Computed values

When orthorhombic La₂Al₂Ge [Cmcm, #63] is calculated with r2SCAN, the bulk modulus is 67 GPa. When spinel manganese chromite is calculated with r2SCAN+U, the largest atomic moment is 4.02 μB, the magnetisation is 0.15 T and the lead of parallel spins over the best other order is -25 meV per magnetic atom. In experiments on it, the saturation moment per atom is 0.176 μB. We ran r2SCAN, with independent particles on Ca3PdAu [P21/c] and found that its film's extinction coefficient k at 193 nm is 1.43 and its film's refractive index n at 193 nm is 1.14. When trigonal CaMg₂P₂ [P-3m1, #164] is calculated with r2SCAN+rVV10, without spin-orbit coupling, over all directions, the electron effective mass is 0.43 m_e. When monoclinic Zn₂CoTa₂O₈ [C2/c, #15] is calculated with r2SCAN, the largest atomic moment is 2.45 μB, the magnetisation is 0.00 T and the lead of parallel spins over the best other order is -4 meV per magnetic atom. When YCo3Ni2 [Cmmm] is calculated with r2SCAN, the shear modulus is 65 GPa and the Young's modulus is 171 GPa. We ran an optimally tuned hybrid with spin-orbit coupling on orthorhombic Ag₂SnSeS₂ [Cmc2₁, #36] and found that its computed band gap is 1.22 eV. When orthorhombic NaCaMnO₄ [Cmcm, #63] is calculated with r2SCAN+U, the computed height of the onset of absorption above the band gap is 0.15 eV, the birefringence at 589 nm is 0.170 and the refractive index at 589 nm is 2.24. We ran r2SCAN on hexagonal Mg₂Cu₃Be [P6₃/mmc, #194] and found that its product of λ and the phonons' mean square energy is 237.6 meV² and its logarithmic mean energy of the phonons that couple in r2SCAN, with any correction for spin-orbit coupling is 22.7 meV. When thortveitite-type indium germanate [C2/m, #12] is calculated with r2SCAN, the density-of-states mass of the electrons is 0.27 mₑ, the density-of-states mass of the holes is 5.13 mₑ, the electrons' least distance to the next band, among the states near their edge is 4.44 eV, the electron mass in the lightest direction is 0.26 mₑ, the electron mass in the heaviest direction is 0.29 mₑ and the distance from the electrons' edge to the other spin's is 0.00 eV. When monoclinic Hf₅NbN₆(10-1) surface [C2/m, #12] is calculated with r2SCAN, the work function is 2.19 eV. When MnGeO3 [C2/c] is calculated with r2SCAN+U, the free path beyond which half of the heat is carried at 300 K by the Boltzmann equation in r2SCAN+U is 34.2 nm and the share of the heat-carrying phonons' scattering that is by four-phonon collisions at 300 K by the Boltzmann equation in r2SCAN+U is 5.8 %. We ran r2SCAN+rVV10 on Ca2LaAgF8 [I4/mmm] and found that its magnetic moment is 0.00 μB/atom. We ran r2SCAN on monoclinic CoFeS₄ [P2₁/c, #14] and found that its computed band gap is 0.00 eV. We ran r2SCAN on rhombohedral Sc₄TiN₅ [R-3m, #166] and found that its formation energy is -2.13 eV/atom. We ran isotropic Eliashberg theory in r2SCAN on orthorhombic SmPtGe [Pnma, #62] and found that its superconducting temperature by isotropic Eliashberg theory in r2SCAN is 1.8 K. We ran r2SCAN on trigonal Zr₆ON₂(10-11) surface [P-31m, #162] and found that its surface energy is 1.96 J/m2. When Ti4Zn3Al [Pmmm] is calculated with PBEsol, the volume is 15.0 Å³/atom. We ran HSE06 on AgZn2InTe4 [I-4] and found that its magnetic moment is 0.00 μB/atom. When rhombohedral Hf₂VIr₃(01-12) surface [R-3m, #166] is calculated with r2SCAN, the surface energy is 2.49 J/m2. When the (001) surface of AgIn3Sb2Te2 [P-4m2] is calculated with r2SCAN+rVV10, the ionization potential is 5.39 eV. When orthorhombic Y₂Ge [Cmcm, #63] is calculated with PBEsol, the formation energy is -0.71 eV/atom. We ran r2SCAN+rVV10 on KNdZnTe3 [Cmcm] and found that its formation energy is -1.27 eV/atom. When rhombohedral HoRh₃Si₇(0001) surface [R-3c, #167] is calculated with r2SCAN+rVV10, the surface energy is 1.93 J/m2.